Computed values

[r2SCAN] NiCuO2 [R-3m, no. 166]: G-modulus = 44 GPa, E = 121 GPa
[r2SCAN] BaTiW29Al4Ge2B32 [Cmmm]: theoretical density = 13.07 g/cm^3, decomposition energy (negative if stable) = 27 meV per atom, crystal binding energy relative to isolated atoms = 7.03 eV atom⁻¹, DOS at the Fermi level = 0.27 per eV per atom
[PBEsol] Th25LaBa5P32 [P2/m, no. 10]: formation energy per atom = -1.44 eV atom⁻¹
[r2SCAN] Co3SiN4 [Pmn2_1, no. 31], (001) surface: specific surface energy = 1.52 J/m2